Relaxed structures from a DFT study of Ge on Si's site at the Si core of the basal 90° Shockley partial in SiC (P63mc)

They can include metastable forms and reference structures, such as a clean host or a free molecule. Learned potentials proposed many of the starting structures, and made any amorphous part.

The defect in the dipole's cell (C448GeSi447), relaxed in r2SCAN:
896
Lattice="19.5527 -20.1928 -1.5565 17.7566 20.1928 1.5522 0 0 12.3107" pbc="T T T"
Si 8.974 -2.386 -0.185
C 8.889 -5.504 -0.063
C 17.581 -17.965 -0.014
Si 19.372 -17.342 -0.009
C 19.456 -15.449 -0.011
Si 15.941 -14.794 -0.011
Si 21.244 -14.824 -0.012
C 15.971 -12.904 -0.011
C 21.284 -12.921 -0.013
Si 14.207 -12.274 -0.012
Si 19.512 -12.288 -0.012
Si 24.853 -12.31 -0.02
C 14.205 -10.401 -0.013
C 19.52 -10.396 -0.011
C 24.865 -10.399 -0.014
Si 12.429 -9.789 -0.014
Si 17.742 -9.765 -0.011
Si 23.084 -9.756 -0.012
Si 28.433 -9.761 -0.016
C 12.411 -7.916 -0.019
C 17.72 -7.873 -0.01
C 23.075 -7.846 -0.009
C 28.442 -7.831 -0.009
Si 8.883 -7.353 -0.035
Si 14.171 -7.282 -0.012
Si 19.489 -7.241 -0.009
Si 24.857 -7.199 -0.009
Si 30.235 -7.206 -0.017
C 14.129 -5.405 -0.009
C 19.435 -5.351 -0.008
C 24.828 -5.288 -0.004
C 30.261 -5.288 -0.021
Si 10.644 -4.887 -0.019
Si 5.409 -4.812 -0.022
Si 15.873 -4.748 -0.006
Si 21.2 -4.707 -0.009
Si 32.082 -4.689 -0.012
Si 26.618 -4.619 0.03
C 10.652 -3.055 -0.009
C 5.491 -2.926 -0.019
C 15.773 -2.857 0.001
C 21.085 -2.812 -0.011
C 32.164 -2.783 -0.017
Si 13.988 -2.254 0.003
Si 3.791 -2.238 0.01
Si 19.264 -2.198 -0.005
Si 24.633 -2.127 0.003
Si 30.376 -2.108 -0.029
C 13.783 -0.366 0.027
C 19.054 -0.313 -0.002
C 36.013 -0.303 -0.006
C 26.562 -2.685 0.088
C 4.056 -0.345 0.071
Si 5.933 0.243 0.122
Si 11.99 0.229 0.071
Si 27.218 0.541 0.347
Si 9.406 0.205 1.201
C 8.072 -3.028 1.362
Ge 25.127 0.511 1.418
C 8.968 2.096 1.413
C 20.233 -17.98 1.533
C 22.12 -15.466 1.529
C 16.808 -15.432 1.527
Si 23.92 -14.851 1.521
Si 18.585 -14.808 1.527
C 13.327 -12.881 1.528
C 18.624 -12.912 1.527
C 23.954 -12.939 1.521
Si 16.857 -12.281 1.526
Si 22.179 -12.296 1.525
C 11.55 -10.409 1.526
C 16.86 -10.398 1.527
C 22.191 -10.395 1.527
C 27.54 -10.408 1.522
Si 9.773 -9.806 1.523
Si 15.084 -9.776 1.527
Si 20.408 -9.762 1.528
Si 25.76 -9.755 1.525
C 9.765 -7.942 1.511
C 15.062 -7.893 1.525
C 20.39 -7.863 1.529
C 25.762 -7.832 1.529
Si 11.529 -7.324 1.526
Si 16.823 -7.256 1.529
Si 22.166 -7.227 1.53
Si 27.548 -7.188 1.534
C 6.257 -5.456 1.515
C 11.508 -5.463 1.529
C 16.771 -5.371 1.532
C 22.117 -5.332 1.531
C 27.556 -5.268 1.546
Si 8.03 -4.877 1.457
Si 13.241 -4.786 1.529
Si 18.526 -4.726 1.532
Si 23.891 -4.678 1.534
Si 29.384 -4.656 1.532
C 2.89 -2.871 1.541
C 13.167 -2.896 1.541
C 18.411 -2.833 1.534
C 23.774 -2.784 1.536
C 29.454 -2.759 1.533
Si 6.373 -2.358 1.526
Si 11.396 -2.31 1.526
Si 16.609 -2.216 1.541
Si 21.937 -2.175 1.533
Si 33.119 -2.173 1.527
C 21.693 -0.293 1.53
C 33.363 -0.28 1.5
Si 19.893 0.328 1.54
Si 35.164 0.336 1.524
Si 29.937 0.395 1.526
C 14.382 2.178 1.55
C 19.725 2.22 1.542
Si 5.183 2.797 1.544
Si 10.752 2.758 1.515
Si 16.153 2.822 1.546
Si 21.47 2.863 1.541
Si 31.861 2.895 1.544
C 5.249 4.697 1.535
C 10.688 4.66 1.53
C 16.068 4.713 1.542
C 21.397 4.749 1.545
C 31.923 4.781 1.543
Si 7.057 5.308 1.508
Si 12.47 5.316 1.539
Si 17.838 5.355 1.543
Si 28.43 5.465 1.548
C 7.078 7.23 1.526
C 12.444 7.227 1.54
C 17.798 7.251 1.543
C 23.118 7.285 1.547
C 28.428 7.327 1.542
Si 10.655 7.854 1.537
Si 16.013 7.87 1.543
Si 21.342 7.888 1.544
Si 26.652 7.918 1.548
C 10.658 9.773 1.541
C 16.007 9.765 1.544
C 21.329 9.766 1.542
C 26.644 9.778 1.538
Si 14.23 10.402 1.544
Si 19.558 10.396 1.543
Si 24.867 10.384 1.54
C 14.252 12.309 1.546
C 19.572 12.287 1.544
C 24.866 12.251 1.535
Si 16.041 12.93 1.546
Si 21.347 12.899 1.542
C 16.097 14.824 1.549
C 21.39 14.781 1.543
Si 17.893 15.45 1.549
Si 27.66 -2.093 1.605
C 11.155 -0.421 1.592
C 1.346 -0.317 1.55
C 16.39 -0.331 1.558
Si 3.153 0.303 1.567
Si 14.569 0.285 1.583
C 3.354 2.194 1.55
C 30.086 2.289 1.558
C 24.914 2.44 1.553
Si 26.668 3.007 1.603
C 26.671 4.858 1.572
Si 23.147 5.406 1.551
C 18.006 17.346 1.555
Si 16.258 17.994 1.552
C 28.168 -0.238 1.732
C 6.746 -0.522 1.758
C 8.277 -0.527 2.471
Si 8.808 -2.357 2.905
Si 8.883 -7.34 3.045
C 8.878 -5.479 3.019
Si 10.618 -4.831 3.049
C 30.825 -0.249 3.016
Si 7.942 2.719 2.971
C 7.955 4.642 3.026
C 17.576 -17.964 3.066
Si 19.368 -17.341 3.069
C 19.453 -15.448 3.067
Si 15.951 -14.781 3.067
Si 21.242 -14.823 3.066
C 15.977 -12.897 3.067
C 21.282 -12.921 3.064
Si 14.209 -12.276 3.068
Si 19.511 -12.288 3.066
Si 24.855 -12.312 3.058
C 14.207 -10.404 3.066
C 19.52 -10.396 3.067
C 24.867 -10.4 3.064
Si 12.432 -9.794 3.064
Si 17.741 -9.767 3.067
Si 23.084 -9.757 3.066
Si 28.433 -9.76 3.064
C 12.418 -7.926 3.059
C 17.719 -7.874 3.068
C 23.076 -7.846 3.068
C 28.442 -7.83 3.074
Si 14.173 -7.283 3.063
Si 19.488 -7.242 3.068
Si 24.858 -7.2 3.068
Si 30.235 -7.206 3.075
C 14.132 -5.406 3.064
C 19.433 -5.353 3.071
C 24.83 -5.29 3.07
C 30.263 -5.289 3.084
Si 5.41 -4.818 3.064
Si 15.873 -4.746 3.07
Si 21.198 -4.709 3.07
Si 32.089 -4.697 3.074
Si 26.621 -4.621 3.076
C 5.497 -2.94 3.072
C 10.575 -2.936 3.056
C 15.769 -2.853 3.078
C 21.078 -2.817 3.071
C 32.184 -2.802 3.078
C 26.569 -2.687 3.079
Si 3.786 -2.248 3.08
Si 13.979 -2.247 3.085
Si 19.262 -2.199 3.074
Si 24.672 -2.132 3.056
Si 30.414 -2.112 3.07
C 13.698 -0.365 3.14
C 3.974 -0.35 3.11
C 19.044 -0.315 3.073
C 24.37 -0.266 3.057
C 36.003 -0.302 3.075
Si 5.767 0.241 3.146
Si 0.505 0.321 3.093
Si 17.245 0.311 3.086
Si 22.544 0.355 3.058
Si 32.568 0.361 3.053
C 6.069 2.131 3.067
C 11.662 2.121 3.086
C 17.07 2.205 3.082
C 22.356 2.245 3.083
C 32.713 2.256 3.076
C 27.529 2.38 3.147
Si 2.489 2.83 3.092
Si 13.453 2.783 3.089
Si 18.825 2.843 3.079
Si 24.07 2.937 3.105
Si 34.487 2.871 3.076
Si 29.279 3.001 3.093
C 13.377 4.682 3.08
C 18.741 4.73 3.081
C 24.029 4.808 3.104
C 29.302 4.853 3.082
Si 9.759 5.28 3.065
Si 15.157 5.335 3.082
Si 20.501 5.373 3.083
Si 25.783 5.448 3.107
Si 31.072 5.438 3.082
C 9.758 7.209 3.075
C 15.122 7.239 3.082
C 20.463 7.262 3.083
C 25.77 7.314 3.091
Si 7.978 7.863 3.069
Si 13.333 7.861 3.081
Si 18.683 7.878 3.082
Si 23.993 7.905 3.086
Si 29.312 7.921 3.082
C 13.332 9.768 3.083
C 18.672 9.765 3.082
C 23.983 9.771 3.08
Si 11.553 10.419 3.081
Si 16.899 10.399 3.082
Si 22.211 10.391 3.081
C 11.569 12.344 3.085
C 16.919 12.297 3.084
C 22.217 12.271 3.08
Si 18.7 12.918 3.084
Si 23.99 12.869 3.073
Si 13.367 12.951 3.084
C 18.754 14.808 3.086
C 13.412 14.852 3.085
Si 20.54 15.428 3.084
Si 15.223 15.467 3.087
C 15.33 17.366 3.088
Si 18.913 17.979 3.094
Si 11.82 0.22 3.187
Si 27.878 0.567 3.441
Si 8.34 0.214 4.293
C 8.058 -3.006 4.495
Si 29.972 0.541 4.472
C 8.796 2.082 4.502
C 20.232 -17.978 4.607
Si 22.038 -17.359 4.61
C 22.12 -15.464 4.603
C 16.805 -15.434 4.606
Si 18.585 -14.81 4.607
Si 23.92 -14.849 4.596
C 13.323 -12.889 4.606
C 18.623 -12.913 4.606
C 23.954 -12.938 4.597
Si 16.857 -12.281 4.606
Si 22.178 -12.296 4.602
C 11.55 -10.41 4.603
C 16.86 -10.397 4.606
C 22.191 -10.395 4.604
C 27.539 -10.41 4.599
Si 9.773 -9.808 4.598
Si 15.084 -9.774 4.605
Si 20.408 -9.762 4.605
Si 25.76 -9.754 4.603
C 9.766 -7.944 4.584
C 15.062 -7.89 4.604
C 20.391 -7.861 4.607
C 25.761 -7.831 4.608
Si 11.528 -7.322 4.589
Si 16.823 -7.256 4.606
Si 22.168 -7.225 4.607
Si 27.544 -7.179 4.613
C 6.257 -5.462 4.597
C 11.507 -5.458 4.582
C 16.77 -5.371 4.609
C 22.122 -5.329 4.609
C 27.534 -5.244 4.625
Si 8.021 -4.868 4.556
Si 13.247 -4.798 4.603
Si 18.525 -4.726 4.61
Si 23.9 -4.675 4.61
Si 29.339 -4.604 4.609
C 2.892 -2.865 4.621
C 13.181 -2.917 4.613
C 18.409 -2.834 4.613
C 23.803 -2.777 4.607
C 29.337 -2.63 4.605
Si 11.415 -2.364 4.626
Si 6.377 -2.299 4.608
Si 16.61 -2.217 4.617
Si 21.945 -2.175 4.606
Si 33.129 -2.174 4.609
C 1.361 -0.317 4.641
C 16.404 -0.331 4.624
C 21.682 -0.295 4.587
C 33.364 -0.282 4.607
Si 14.594 0.287 4.64
Si 19.886 0.327 4.605
Si 35.162 0.337 4.617
Si 25.114 0.383 4.616
C 3.369 2.189 4.634
C 14.397 2.181 4.623
C 19.719 2.22 4.617
C 24.959 2.283 4.634
C 30.143 2.391 4.621
Si 10.683 2.685 4.598
Si 5.203 2.782 4.627
Si 16.161 2.825 4.621
Si 21.462 2.864 4.618
Si 31.894 2.937 4.617
C 10.655 4.62 4.61
C 5.256 4.687 4.615
C 16.072 4.714 4.62
C 21.393 4.751 4.622
C 26.663 4.834 4.648
C 31.942 4.809 4.619
Si 7.064 5.295 4.588
Si 12.452 5.296 4.616
Si 17.84 5.356 4.62
Si 23.139 5.42 4.629
Si 28.426 5.449 4.631
C 7.081 7.222 4.604
C 12.436 7.216 4.618
C 17.8 7.252 4.621
C 23.114 7.293 4.625
C 28.426 7.317 4.623
Si 10.653 7.855 4.614
Si 16.014 7.87 4.62
Si 21.339 7.891 4.622
Si 26.652 7.916 4.626
C 10.658 9.773 4.618
C 16.007 9.766 4.621
C 21.327 9.768 4.62
C 26.644 9.776 4.616
Si 14.23 10.405 4.621
Si 19.557 10.397 4.621
Si 24.869 10.385 4.617
C 14.252 12.312 4.623
C 19.571 12.287 4.622
C 24.867 12.256 4.612
Si 16.041 12.931 4.623
Si 21.347 12.898 4.62
C 16.096 14.825 4.625
C 21.389 14.779 4.621
Si 17.893 15.451 4.626
C 18.005 17.349 4.632
Si 16.254 17.995 4.629
Si 27.378 -2.063 4.673
C 6.594 -0.402 4.687
Si 3.181 0.298 4.667
Si 26.669 2.973 4.675
C 11.024 -0.534 4.836
C 26.894 -0.231 4.796
C 9.482 -0.554 5.512
Si 8.974 -2.386 5.97
C 17.581 -17.965 6.141
Si 19.372 -17.342 6.146
C 19.456 -15.449 6.145
Si 15.94 -14.795 6.144
Si 21.244 -14.824 6.144
C 15.971 -12.905 6.144
C 21.284 -12.921 6.142
Si 14.206 -12.274 6.143
Si 19.512 -12.288 6.143
Si 24.853 -12.31 6.135
C 14.205 -10.401 6.143
C 19.52 -10.396 6.144
C 24.865 -10.399 6.141
Si 12.429 -9.79 6.141
Si 17.742 -9.765 6.144
Si 23.084 -9.757 6.143
Si 28.433 -9.761 6.139
C 12.411 -7.916 6.136
C 17.72 -7.873 6.145
C 23.075 -7.846 6.146
C 28.442 -7.831 6.146
Si 8.883 -7.353 6.12
Si 14.17 -7.282 6.143
Si 19.489 -7.242 6.146
Si 24.858 -7.201 6.148
Si 30.235 -7.206 6.138
C 8.89 -5.503 6.092
C 14.129 -5.405 6.146
C 19.434 -5.352 6.148
C 30.261 -5.288 6.134
Si 10.644 -4.887 6.136
Si 5.409 -4.812 6.134
Si 15.873 -4.748 6.149
Si 21.199 -4.708 6.147
Si 32.082 -4.689 6.144
C 10.653 -3.055 6.146
C 5.491 -2.926 6.136
C 21.082 -2.813 6.146
C 32.164 -2.783 6.139
Si 30.376 -2.107 6.126
C 24.23 -0.265 6.113
C 36.013 -0.303 6.149
C 30.644 -0.216 6.078
Si 22.485 0.349 6.132
Si 32.499 0.371 6.124
C 11.688 2.122 6.141
Si 7.953 2.723 6.09
C 7.958 4.645 6.125
Si 9.759 5.283 6.144
Si 7.978 7.863 6.146
C 24.829 -5.29 6.153
Si 26.618 -4.619 6.186
C 15.772 -2.857 6.156
C 26.562 -2.684 6.246
Si 13.988 -2.254 6.158
Si 3.791 -2.238 6.166
Si 19.262 -2.198 6.151
Si 24.638 -2.12 6.17
C 13.783 -0.366 6.182
C 4.056 -0.346 6.226
C 19.05 -0.313 6.155
Si 11.99 0.229 6.226
Si 0.501 0.323 6.167
Si 17.238 0.311 6.167
C 6.1 2.14 6.183
C 17.067 2.204 6.163
C 22.345 2.245 6.153
C 32.7 2.257 6.155
C 27.516 2.355 6.227
Si 13.465 2.795 6.153
Si 18.824 2.841 6.159
Si 24.065 2.933 6.156
Si 29.269 2.948 6.175
Si 34.483 2.868 6.158
C 13.382 4.689 6.155
C 18.74 4.729 6.16
C 24.028 4.803 6.159
C 29.294 4.821 6.168
Si 15.16 5.339 6.157
Si 20.5 5.372 6.161
Si 25.782 5.443 6.18
Si 31.064 5.426 6.159
C 9.759 7.211 6.152
C 15.124 7.24 6.158
C 20.463 7.262 6.161
C 25.769 7.31 6.167
Si 13.334 7.86 6.156
Si 18.683 7.878 6.16
Si 23.994 7.904 6.163
Si 29.311 7.921 6.159
C 13.334 9.765 6.158
C 18.672 9.765 6.16
C 23.984 9.771 6.157
Si 11.556 10.415 6.158
Si 16.899 10.399 6.16
Si 22.211 10.39 6.158
C 11.575 12.332 6.163
C 16.919 12.298 6.162
C 22.217 12.27 6.158
Si 13.37 12.948 6.164
Si 18.7 12.919 6.161
Si 23.991 12.866 6.152
C 13.418 14.848 6.167
C 18.754 14.809 6.164
Si 20.54 15.43 6.163
Si 15.226 15.466 6.166
C 15.336 17.364 6.169
Si 18.914 17.98 6.174
Si 5.933 0.243 6.277
Si 27.171 0.538 6.524
Si 9.406 0.205 7.356
C 8.072 -3.027 7.517
Si 8.03 -4.877 7.612
Si 25.079 0.533 7.56
C 8.968 2.096 7.568
C 20.233 -17.98 7.688
C 22.12 -15.466 7.684
C 16.807 -15.432 7.682
Si 23.92 -14.851 7.677
Si 18.585 -14.808 7.682
C 13.326 -12.882 7.683
C 18.624 -12.912 7.682
C 23.954 -12.939 7.676
Si 16.857 -12.281 7.682
Si 22.179 -12.296 7.68
C 11.549 -10.41 7.681
C 16.86 -10.398 7.682
C 22.191 -10.395 7.682
C 27.54 -10.409 7.678
Si 9.773 -9.806 7.678
Si 15.084 -9.776 7.682
Si 20.408 -9.763 7.683
Si 25.761 -9.756 7.68
C 9.765 -7.942 7.666
C 15.062 -7.893 7.681
C 20.39 -7.863 7.685
C 25.762 -7.834 7.685
Si 11.529 -7.324 7.681
Si 16.823 -7.256 7.684
Si 22.166 -7.227 7.685
Si 27.549 -7.188 7.69
C 6.257 -5.456 7.671
C 11.508 -5.463 7.684
C 16.771 -5.371 7.687
C 22.117 -5.333 7.687
C 27.557 -5.268 7.702
Si 13.241 -4.786 7.684
Si 18.525 -4.727 7.687
Si 23.89 -4.679 7.689
Si 29.385 -4.656 7.688
C 2.89 -2.871 7.696
C 13.167 -2.896 7.697
C 18.409 -2.834 7.69
C 23.773 -2.785 7.692
C 29.455 -2.759 7.688
Si 6.373 -2.358 7.681
Si 11.396 -2.31 7.681
Si 16.608 -2.216 7.697
Si 21.935 -2.177 7.689
Si 33.119 -2.173 7.682
C 11.155 -0.42 7.747
C 1.346 -0.317 7.706
C 16.388 -0.331 7.714
C 21.689 -0.294 7.687
C 33.362 -0.28 7.655
Si 3.153 0.303 7.723
Si 14.568 0.285 7.738
Si 19.89 0.327 7.697
Si 35.164 0.336 7.679
Si 29.928 0.395 7.678
C 3.354 2.194 7.706
C 14.381 2.178 7.705
C 19.724 2.22 7.698
C 30.084 2.289 7.713
C 24.911 2.385 7.708
Si 5.183 2.797 7.699
Si 10.752 2.758 7.67
Si 16.153 2.822 7.701
Si 21.468 2.864 7.696
Si 31.859 2.894 7.699
C 5.249 4.697 7.69
C 10.688 4.66 7.686
C 16.067 4.713 7.698
C 21.396 4.749 7.701
C 26.665 4.847 7.728
C 31.922 4.78 7.698
Si 7.057 5.308 7.663
Si 12.47 5.316 7.694
Si 17.838 5.355 7.698
Si 23.147 5.404 7.707
Si 28.426 5.459 7.703
C 7.078 7.23 7.682
C 12.444 7.227 7.696
C 17.798 7.251 7.698
C 23.118 7.283 7.702
C 28.426 7.323 7.697
Si 10.655 7.854 7.693
Si 16.013 7.87 7.698
Si 21.342 7.887 7.7
Si 26.651 7.916 7.703
C 10.658 9.773 7.697
C 16.007 9.765 7.699
C 21.329 9.765 7.698
C 26.644 9.777 7.693
Si 14.23 10.402 7.699
Si 19.558 10.396 7.699
Si 24.868 10.384 7.695
C 14.252 12.309 7.702
C 19.572 12.287 7.699
C 24.866 12.251 7.69
Si 16.041 12.93 7.702
Si 21.348 12.899 7.697
C 16.097 14.824 7.704
C 21.39 14.781 7.698
Si 17.893 15.45 7.704
C 18.006 17.346 7.71
Si 16.258 17.994 7.707
Si 27.661 -2.093 7.762
Si 26.663 2.992 7.757
C 6.746 -0.522 7.913
C 28.157 -0.239 7.89
C 8.277 -0.527 8.626
Si 8.808 -2.357 9.06
Si 7.942 2.719 9.127
C 17.576 -17.964 9.221
Si 19.368 -17.341 9.224
C 19.453 -15.448 9.222
Si 15.951 -14.781 9.222
Si 21.242 -14.823 9.221
C 15.978 -12.897 9.222
C 21.282 -12.921 9.22
Si 14.209 -12.276 9.223
Si 19.511 -12.288 9.221
Si 24.855 -12.312 9.213
C 14.207 -10.403 9.222
C 19.52 -10.396 9.222
C 24.867 -10.4 9.219
Si 12.432 -9.794 9.219
Si 17.741 -9.767 9.222
Si 23.084 -9.758 9.221
Si 28.433 -9.76 9.22
C 12.418 -7.926 9.214
C 17.719 -7.874 9.223
C 23.076 -7.847 9.223
C 28.442 -7.831 9.229
Si 8.883 -7.339 9.2
Si 14.173 -7.283 9.218
Si 19.488 -7.243 9.224
Si 24.859 -7.202 9.223
Si 30.235 -7.206 9.231
C 8.878 -5.479 9.175
C 14.132 -5.406 9.219
C 19.433 -5.353 9.226
C 24.832 -5.293 9.223
C 30.263 -5.289 9.239
Si 5.41 -4.818 9.22
Si 10.618 -4.831 9.204
Si 15.873 -4.746 9.226
Si 21.197 -4.71 9.226
Si 32.089 -4.697 9.229
Si 26.621 -4.622 9.23
C 5.497 -2.94 9.228
C 10.575 -2.936 9.211
C 15.769 -2.853 9.233
C 21.076 -2.818 9.226
C 32.184 -2.802 9.234
C 26.571 -2.689 9.233
Si 3.786 -2.248 9.235
Si 13.978 -2.247 9.241
Si 19.26 -2.2 9.229
Si 24.68 -2.124 9.198
Si 30.414 -2.112 9.225
C 19.041 -0.316 9.228
C 36.003 -0.302 9.23
C 24.41 -0.24 9.151
C 30.822 -0.249 9.169
Si 0.505 0.321 9.248
Si 17.244 0.311 9.241
Si 22.551 0.358 9.205
Si 32.566 0.361 9.206
C 6.069 2.131 9.222
C 11.662 2.121 9.241
C 17.069 2.205 9.237
C 22.354 2.246 9.237
C 32.712 2.256 9.231
Si 2.489 2.83 9.248
Si 13.453 2.783 9.245
Si 18.824 2.843 9.235
Si 34.487 2.871 9.231
Si 29.278 3 9.247
C 7.955 4.642 9.181
C 13.377 4.682 9.236
C 18.74 4.73 9.236
C 29.301 4.852 9.238
Si 9.759 5.279 9.22
Si 15.157 5.335 9.238
Si 20.5 5.374 9.238
Si 31.071 5.437 9.237
C 9.758 7.208 9.23
C 15.122 7.239 9.237
C 20.463 7.262 9.238
C 25.77 7.312 9.246
Si 7.978 7.863 9.224
Si 13.333 7.861 9.237
Si 18.683 7.878 9.237
Si 23.994 7.905 9.24
Si 29.311 7.92 9.237
C 13.332 9.768 9.238
C 18.672 9.765 9.237
C 23.984 9.771 9.235
Si 11.553 10.419 9.236
Si 16.899 10.399 9.238
Si 22.211 10.391 9.236
C 11.569 12.344 9.24
C 16.919 12.298 9.24
C 22.217 12.271 9.235
Si 18.7 12.918 9.239
Si 23.99 12.869 9.229
Si 13.367 12.951 9.239
C 18.754 14.808 9.242
C 13.412 14.852 9.24
Si 20.54 15.427 9.24
Si 15.223 15.467 9.242
C 15.33 17.366 9.244
Si 18.913 17.979 9.25
C 13.698 -0.365 9.295
C 3.974 -0.35 9.265
Si 5.767 0.241 9.301
Si 11.82 0.22 9.342
C 27.528 2.378 9.303
Si 24.07 2.929 9.258
C 24.03 4.801 9.256
Si 25.782 5.446 9.262
Si 27.879 0.566 9.594
Si 8.34 0.214 10.448
Si 29.974 0.542 10.626
C 9.766 -7.944 10.739
Si 11.528 -7.322 10.744
C 11.507 -5.458 10.737
Si 8.021 -4.868 10.711
C 8.058 -3.007 10.651
C 23.804 -2.778 10.747
C 21.685 -0.294 10.732
Si 25.115 0.384 10.745
C 8.796 2.082 10.658
Si 7.064 5.294 10.743
C 20.232 -17.978 10.762
Si 22.038 -17.359 10.765
C 22.12 -15.464 10.758
C 16.806 -15.434 10.761
Si 18.585 -14.809 10.762
Si 23.92 -14.849 10.752
C 13.324 -12.888 10.762
C 18.623 -12.913 10.761
C 23.954 -12.938 10.752
Si 16.857 -12.281 10.762
Si 22.178 -12.296 10.757
C 11.55 -10.409 10.758
C 16.859 -10.397 10.762
C 22.191 -10.395 10.76
C 27.539 -10.41 10.755
Si 9.773 -9.807 10.753
Si 15.084 -9.774 10.76
Si 20.408 -9.762 10.761
Si 25.76 -9.755 10.758
C 15.061 -7.89 10.759
C 20.391 -7.861 10.762
C 25.761 -7.831 10.763
Si 16.823 -7.256 10.762
Si 22.168 -7.225 10.762
Si 27.544 -7.179 10.768
C 6.257 -5.462 10.752
C 16.77 -5.371 10.764
C 22.123 -5.329 10.763
C 27.534 -5.245 10.78
Si 13.247 -4.798 10.759
Si 18.525 -4.726 10.765
Si 23.9 -4.675 10.759
Si 29.339 -4.605 10.764
C 2.892 -2.865 10.776
C 13.181 -2.917 10.768
C 18.409 -2.834 10.769
C 29.338 -2.63 10.76
Si 11.415 -2.364 10.781
Si 6.377 -2.299 10.764
Si 16.61 -2.217 10.772
Si 21.946 -2.175 10.757
Si 33.129 -2.174 10.764
Si 27.38 -2.067 10.827
C 6.594 -0.402 10.843
C 1.361 -0.317 10.796
C 16.403 -0.331 10.779
C 33.363 -0.282 10.761
Si 3.181 0.298 10.822
Si 14.594 0.287 10.796
Si 19.888 0.327 10.756
Si 35.162 0.337 10.772
C 3.369 2.189 10.789
C 14.397 2.181 10.778
C 19.719 2.22 10.772
C 24.959 2.284 10.79
C 30.143 2.392 10.776
Si 10.683 2.685 10.754
Si 5.203 2.782 10.783
Si 16.161 2.825 10.776
Si 21.462 2.864 10.773
Si 31.894 2.938 10.772
Si 26.668 2.974 10.829
C 10.655 4.62 10.765
C 5.256 4.687 10.77
C 16.072 4.714 10.775
C 21.393 4.751 10.776
C 26.663 4.835 10.804
C 31.942 4.81 10.774
Si 12.452 5.296 10.771
Si 17.84 5.356 10.776
Si 23.139 5.42 10.781
Si 28.427 5.449 10.786
C 7.08 7.222 10.759
C 12.436 7.216 10.773
C 17.799 7.252 10.776
C 23.114 7.293 10.778
C 28.426 7.317 10.778
Si 10.653 7.855 10.77
Si 16.014 7.871 10.775
Si 21.339 7.891 10.777
Si 26.652 7.916 10.781
C 10.658 9.773 10.774
C 16.007 9.766 10.776
C 21.327 9.768 10.775
C 26.644 9.776 10.771
Si 14.23 10.405 10.776
Si 19.557 10.397 10.776
Si 24.869 10.386 10.772
C 14.252 12.312 10.778
C 19.571 12.287 10.777
C 24.867 12.256 10.767
Si 16.041 12.931 10.778
Si 21.347 12.898 10.775
C 16.096 14.825 10.78
C 21.389 14.779 10.776
Si 17.893 15.451 10.781
C 18.005 17.349 10.787
Si 16.254 17.995 10.785
C 26.897 -0.231 10.95
C 11.024 -0.534 10.991
C 9.482 -0.554 11.668
C 24.212 -0.291 12.212
C 30.646 -0.215 12.233
Si 7.953 2.723 12.246
Si 0.501 0.323 12.322
Si 17.24 0.311 12.321
Si 22.488 0.348 12.28
Si 32.5 0.372 12.279
C 6.1 2.14 12.339
C 11.689 2.122 12.297
C 17.067 2.204 12.318
C 22.347 2.244 12.308
C 32.701 2.257 12.31
Si 13.465 2.795 12.308
Si 18.825 2.84 12.315
Si 24.064 2.942 12.31
Si 34.483 2.868 12.313
Si 29.274 2.952 12.331
C 7.958 4.645 12.281
C 13.382 4.689 12.311
C 18.741 4.729 12.315
C 24.026 4.81 12.311
C 29.296 4.823 12.324
Si 9.759 5.283 12.3
Si 15.16 5.339 12.312
Si 20.501 5.372 12.316
Si 25.782 5.447 12.335
Si 31.066 5.427 12.314
C 9.759 7.211 12.307
C 15.124 7.24 12.313
C 20.463 7.262 12.316
C 25.77 7.313 12.322
Si 7.978 7.863 12.302
Si 13.334 7.86 12.311
Si 18.683 7.878 12.315
Si 23.993 7.905 12.318
Si 29.312 7.922 12.314
C 13.334 9.765 12.313
C 18.672 9.765 12.315
C 23.983 9.771 12.312
Si 11.556 10.415 12.314
Si 16.899 10.399 12.316
Si 22.211 10.391 12.314
C 11.575 12.332 12.318
C 16.919 12.298 12.317
C 22.217 12.27 12.313
Si 13.37 12.948 12.319
Si 18.7 12.919 12.317
Si 23.991 12.866 12.308
C 13.418 14.848 12.322
C 18.754 14.809 12.319
Si 20.54 15.43 12.318
Si 15.226 15.466 12.321
C 15.336 17.364 12.324
Si 18.914 17.98 12.33
C 27.518 2.359 12.381
